scalar-relativistic r2SCAN run on pair of neutral F and Si atoms in vacuum, lowest electronic state found, the interaction energy over the bare nuclei's repulsion (remark: not checked against measurements) finished: screening function φ(0.35 Å) = 0.166, screening function φ(0.4 Å) = 0.134, screening function φ(0.45 Å) = 0.110, screening function φ(0.5 Å) = 0.0923, screening function φ(0.6 Å) = 0.0685, screening function φ(0.7 Å) = 0.0506
ωB97M-V/SMD//B3LYP-D4 run on Si–O bond-breaking reaction of the SiO2 model cluster Si(OH)2F-OSi(OH)3 with HF and AcOH in water, 3 further explicit waters, etchant at 1 mol/L, its parts already together, associative path (remark: this method missed its lab check) finished: ΔG(separated reactants → product complex) at 25 °C = 2.4 kJ/mol
rev-vdW-DF2 run on formation of CHCHCHC* and adsorbed atomic carbon from CCHCHCHC* on rhodium (111) precovered with N at an areal density of 4.0 at./nm², 1.01 nm² cell (remark: this method missed its lab check on clean surfaces' barriers; the layer rearranges into a higher form than its reference, and a lower one may exist) finished: reverse barrier referenced to the products adsorbed separately = 0.77 eV
DFT-PBEsol run on tetragonal P42/nmc Hf0.5Zr0.5O2 with Bi substituting 12.5% of the cation sites and charge-compensating vacancies on 3.12% of the O sites, stress-free, one quasi-random Hf14Zr14Bi4O62 cell (remark: not checked against measurements; the tetragonal cell is distorted, and is tetragonal only on average) finished: one third of the trace of the optical dielectric tensor = 5.61
DFT-HSE06 run on HfZrO4 in Pc, Ti on Hf's site next to interstitial H, an ordered alloy, in its lowest form at each charge (remark: the supercell may bias an open shell's anisotropy; not checked against measurements) finished: ∂E^f/∂ε_biax, (001) plane, tensile ε > 0, q = -2, EF = VBM = -3 meV/%, linear coefficient of E_f(ε) for uniaxial stress in the [100] direction, ε > 0 in tension, charge state -2, εF at the VBM = 65 meV/%
r2SCAN+rVV10 run on clean TiN(100) surface, Cl atom (bonded to Ti of the surface) of the adsorbed product of the step MoCl5 → MoCl4* + Cl*, coverage 0.86 per nm² (remark: the product may have lower forms) finished: bond length between adsorbate Cl and surface Ti = 2.32 angstrom, height along the surface normal, measured from the adsorbate-free slab's topmost heavy atom = 2.4 angstrom
r2SCAN+rVV10 run on amorphous InGaZnO4 with 7.7 HBr nm⁻² adsorbed on the clean surface, 1.16 nm² cell (remark: a rebuilt layer, which a real surface needn't reach; one patch of a glass that a learned potential made) finished: back-bond scission count per cell = 13
PBEsol at r2SCAN's lattice run on monoclinic hafnium(IV) oxide, carbon-tin pair (C_O–Sn_Hf), charge +4, at a 3-fold site of O, C1 symmetry, local vibrational mode: the 3rd highest of 3, mostly of atoms other than the defect's C (remark: its lab check passed, but had no case like this) finished: harm. freq. = 1065 cm^-1
LAK on r2SCAN geometries run on amorphous multicomponent oxide with In, Ga and Zn cations in a mole ratio of 4:2:3, O atom (neighbours Zn at 2.04 Å (which has 4 O), In at 2.16 Å (5 O), In at 2.25 Å (5 O), In at 2.27 Å (6 O); 2.88 Å from the defect) at an O vacancy (charge 0; the missing O was bonded to 2 In and 2 Ga; nearest metals Ga at 1.5 Å, Ga at 1.9 Å, In at 2.4 Å, In at 2.5 Å and Zn at 3.5 Å) (remark: such values missed their lab check; a learned potential made the glass; it may ionize in a larger cell) finished: C_Q (e²qQ/h) of ¹⁷O = -1.94 MHz, electric field gradient asymmetry parameter = 0.39
a collision-limit estimate on ωB97M(2)//PBE0-D3(BJ) run on gas-phase reaction BiCl2(NHMe) → BiCl2 + NHMe (remark: not checked against measurements) finished: log10 k∞ (s⁻¹), upper bound, 200 °C = -5.1, log10 k∞ (s⁻¹), upper bound, 300 °C = -1.0, log10 k∞ (s⁻¹), upper bound, 400 °C = 2.0
harmonic transition-state theory on optB88-vdW//rev-vdW-DF2 run on IrF(ads) → Ir(ads) + F(ads) on mixed Al/Ir-terminated IrAl(110) (remark: the same calculation in rev-vdW-DF2 missed its lab check on barriers) finished: 200 °C forward rate constant, log10(k/s⁻¹) = 2.0, 300 °C forward rate constant, log10(k/s⁻¹) = 3.9, 400 °C forward rate constant, log10(k/s⁻¹) = 5.2, log10 of the backward rate constant in site⁻¹ s⁻¹ at 300 °C and unit coverages = 4.1
LAK + Landauer transport run on symmetric Σ5 [001] tilt grain boundary on the (310) plane of CsCl-type RuAl containing W in place of Al, 3.55 solute atoms per nm² (remark: the same calculation in r2SCAN missed its lab check on pure metals' clean boundaries; the solute hardly binds there; the solute's site lies off the boundary plane; may not be converged) finished: change in specific resistance relative to the clean grain boundary = 0.16 fΩ m², specific resistance = 2.73 fΩ m², mean electron reflection probability = 78.0 %, ballistic Landauer conductance per unit area = 0.2861 ×10¹⁵ S/m²
DD-PBE0 on HSE06 geometries run on zircon-type hafnium(IV) silicate, interstitial hydrogen atom (H_i), charge 0, spin 1/2, about C2 symmetry, nucleus: Hf with 8 O at 2.11 to 2.26 Å, 4.14 Å from the atom with the most spin, mean of 2 alike (remark: this charge is never the stable one) finished: spin-up minus spin-down electron count in the atom's Voronoi cell = 0.007 electrons
DFT-r2SCAN run on indium monoantimonide in #216, 1/6[11-2](111) slip, in the glide set, under 2% compressive biaxial strain in the plane finished: magnitude of the slip vector = 2.623 angstrom
harmonic transition-state theory on optB88-vdW//rev-vdW-DF2 run on dissociation of adsorbed SiFCH3 into adsorbed CH3 and SiF on the Si-terminated NbSi2(10-12) surface (remark: the same calculation in rev-vdW-DF2 missed its lab check on barriers) finished: 200 °C forward rate constant, log10(k/s⁻¹) = 2.0, 300 °C forward rate constant, log10(k/s⁻¹) = 3.7, 400 °C forward rate constant, log10(k/s⁻¹) = 4.9, log10 of the backward rate constant in site⁻¹ s⁻¹ at 300 °C and unit coverages = 1.4
DFT-r2SCAN run on ruthenium monosilicide in #221, in tension along [110], other stresses relaxed (remark: past the first instability in r2SCAN) finished: true tensile stress at 7.5% strain = 18.2 GPa, true tensile stress at 10% strain = 23.0 GPa, true tensile stress at 12.5% strain = 26.5 GPa, true tensile stress at 15% strain = 29.1 GPa, true tensile stress at 17.5% strain = 30.9 GPa, true tensile stress at 20% strain = 32.1 GPa
DFT-r2SCAN run on gallium mononitride, vacancy-hydrogen pair (v_Ga–H_i), charge -2, Cs symmetry, local vibrational mode: the 3rd highest of 4, a bend or wag of H across its bond to N finished: harm. freq. = 1030 cm^-1, harmonic LVM frequency for ¹⁵N instead of ¹⁴N at one nitrogen located 1.03 Å from the defect hydrogen = 1027 cm^-1
rev-vdW-DF2 run on an adlayer of Al(CH3) on Cu(111), 0.9 nm² cell (remark: not checked against measurements) finished: adsorbate formation energy averaged over the layer, 1.1 nm⁻², with chemical potentials set by Al(s), CH4(g) and H2(g) = -0.11 eV, adsorbate formation energy averaged over the layer, 4.4 nm⁻², with chemical potentials set by Al(s), CH4(g) and H2(g) = -0.16 eV, adsorbate formation energy averaged over the layer, 6.7 nm⁻², with chemical potentials set by Al(s), CH4(g) and H2(g) = -0.18 eV, adsorbate formation energy averaged over the layer, 7.8 nm⁻², with chemical potentials set by Al(s), CH4(g) and H2(g) = -0.14 eV, adsorbate formation energy averaged over the layer, 8.9 nm⁻², with chemical potentials set by Al(s), CH4(g) and H2(g) = 0.00 eV, adsorbate formation energy averaged over the layer, 10.0 nm⁻², with chemical potentials set by Al(s), CH4(g) and H2(g) = 0.08 eV
transition-state theory on r2SCAN+rVV10 run on a single Ru adatom on Pt(111) (remark: this method missed its lab check on barriers) finished: jump rate per path along the easiest diffusion direction at 25 °C = 1.6e+08 s⁻¹, jump rate per path along the easiest diffusion direction at 100 °C = 1.2e+09 s⁻¹, jump rate per path along the easiest diffusion direction at 250 °C = 1.1e+10 s⁻¹, jump rate per path along the easiest diffusion direction at 400 °C = 3.8e+10 s⁻¹
rev-vdW-DF2 run on cyclic CH2CH2CH2CH2CH adsorbed on Si-terminated TaSi2(10-12) (remark: this method missed its lab check) finished: formation energy relative to CH4(g) and H2(g) = 3.16 eV
r2SCAN on r2SCAN+rVV10 geometries run on hydroxylated (001) surface of anatase TiO2 with 4.7 terminal OH groups per nm², adsorbed product of the step OH* + CF3COOH → O2CCF3* + H2O, coverage 0.78 per nm² (remark: the real surface's full reconstruction is left out; the product may have lower forms) finished: vacuum level with the adsorbate relative to that of the adsorbate-free surface = 0.36 eV
RPBE//rev-vdW-DF2 run on Al(CH3)2Cl adsorbed on Al-terminated γ-TiAl(110) precovered with 8.8 Cl per nm², 1.37 nm² cell (remark: the same calculation in rev-vdW-DF2 missed its lab check on clean surfaces; the surface itself rearranges; the layer rearranges into a lower form than its reference; an adsorbed state may be short-lived; the search may have missed a lower arrangement of the layer; may include a further rebuilding of the surface; the layer is metastable; it binds differently on the clean surface) finished: adsorption energy difference from the bare surface (positive if weaker) = 0.71 eV
DFT-r2SCAN run on aluminium in #225, Cu_Al–F_Al pair (with F off-center), 108-site supercell, 3.34 Å apart, on lattice sites 2.82 Å apart, sharing 1 host neighbour, F beside 3 Al finished: change in relaxation volume upon pair formation = 0.4 Å3, largest displacement among the host lattice atoms = 0.19 angstrom, q_Bader(Cu) = -0.94 e, shortest copper-aluminum distance = 2.64 angstrom, displacement of Cu from the ideal lattice site = 0.18 angstrom, q_Bader(F) = -1.05 e
r2SCAN+rVV10 on rescaled rev-vdW-DF2 geometries run on In filling a single Rh vacancy 0.8 Å beneath the MnP-type RhSi(011) surface with Si termination, axes b < a < c, In relaxes off the site (remark: the same calculation in rev-vdW-DF2 missed its lab check on pure metals) finished: substitution energy of In for Rh (In referenced to gas-phase InH3 minus 3/2 H2, Rh to solid Rh) = -0.45 eV
r2SCAN + spin-orbit coupling + Boltzmann transport with a constant mean free path run on MgPd2 in #62, r2SCAN structure, axes b < a < c (remark: the same calculation in r2SCAN missed its lab check; so anisotropic that a polycrystal's value can lie far from the mean) finished: Hall carrier concentration nH at 295 K (from the magnitude of the mean RH) = 1.85 ×10²² cm⁻³, μ_Hall/ℓ (T = 295 K, MFP ℓ in nm) = 1.83 cm²/Vs
DFT (LDA) run on t-phase HfO2 (space group P42/nmc) with 6.25 cation% Lu and 6.25 cation% Nb, stress-free, one quasi-random Hf28Lu2Nb2O64 cell (remark: not checked against measurements) finished: min(apc, bpc, cpc) = 5.006 angstrom, intermediate pseudocubic lattice constant = 5.023 angstrom, long-axis lattice parameter of the pseudocubic cell = 5.097 angstrom
rev-vdW-DF2//r2SCAN+rVV10 run on stepped silicon (001)-(2×1) surface, rebonded SB edge structure, all other surface sites capped by H, reaction SiHCl3(g) → SiHCl2* + Cl* (dissociative adsorption) at the two atoms of the upper terrace's last dimer (bare Si and bare Si), 4.73 nm² cell (remark: r2SCAN+rVV10 missed its lab check on barriers; a bare dimer is flat rather than buckled in some state) finished: forward reaction barrier from the adsorbed state = 0.20 eV, apparent activation energy (TS relative to the separated reactants) = -0.12 eV, activation energy of the reverse reaction = 2.09 eV, max(Ej − Ei) over all states i and later states j of the reaction path = 0.20 eV
DFT-r2SCAN run on added Sc atom in a-Al2O3, charge +1, mean over cells' lowest sites (remark: a learned potential made the glass; charge or spin leaves the guest in some cells) finished: QTAIM charge of Sc = 2.06 e, net spin moment = 0 Bohr magnetons
DFT-r2SCAN run on Al-site S at the commensurate NiAl(110)/TaN(0001) heterointerface, with TaN in the WC structure type and Ta-terminated, one solute atom per 1.51 nm², matched at 13:20 surface cells, rotated by 16.1°, TaN strained by 1.5% and -0.6% (remark: not checked against measurements; an idealized interface, with no sites tried inside the TaN; the host has moments that may be an artifact; the conductor would break within itself first) finished: free-surface segregation energy from a substitutional site in bulk NiAl (negative if bound), solute on the NiAl fracture surface = -2.15 eV
HSE06 ΔSCF on r2SCAN geometries run on amorphous ternary oxide containing indium and zinc in a mole ratio of 1 to 1, Zn atom (neighbours O at 1.97, 2.00 and 2.07 Å; H at 1.65 Å; nearest metal Zn at 2.67 Å; 1.65 Å from the defect) at interstitial H (charge -1; as H on metal; nearest metals Zn at 1.6 Å, In at 1.9 Å, Zn at 2.4 Å, Zn at 2.7 Å and In at 2.8 Å) (remark: not checked against measurements; a learned potential made the glass; usually not the lowest form at this charge; without the cell's charged background, about 0.2 eV higher per unit of positive charge) finished: Zn 2p XPS binding energy shift vs. the mean over Zn atoms in the defect-free film = 0.19 eV
transition-state theory on ωB97M-V//r2SCAN+rVV10 run on AlN(0001) with every outermost Al atom capped, 75% by NH2 and 25% by NH3, methoxo(methyl)bis(methylcyclopentadienyl)hafnium adsorbed, 1.00 nm² cell, gas at 10 Pa (remark: not checked against measurements; the polar slab has an unscreened field) finished: log10(equilibrium coverage) of the molecularly adsorbed species at 250 °C, as a fraction of sites and with reactions neglected = -6.0
PBEsol + a Boltzmann size-effect model run on Cu3Sn in #194, averaged over orientations, single crystal with fully diffuse surfaces (remark: not checked against measurements; its bulk resistivity comes from a calculation that missed its lab check) finished: square-wire resistivity at 295 K and 5 nm linewidth = 26.0 μΩ cm, square-wire resistivity at 295 K and 10 nm linewidth = 16.4 μΩ cm, square-wire resistivity at 295 K and 20 nm linewidth = 11.5 μΩ cm, square-wire resistivity at 295 K and 50 nm linewidth = 8.63 μΩ cm